Simulation summary

4H-SiC (P63mc), interstitial Ti, in its lowest form at each charge
functional: DFT-r2SCAN
remark: the spin is unsure; not checked against measurements
lowest eigenvalue of the elastic dipole tensor in charge state 0 (positive for lattice expansion): 6.6 eV
P_2 (q = 0), elastic dipole tensor eigenvalue with P_1 ≤ P_2 ≤ P_3 (positive for expansion): 20.2 eV
largest principal value of the elastic dipole tensor in charge state 0 (positive for lattice expansion): 29.0 eV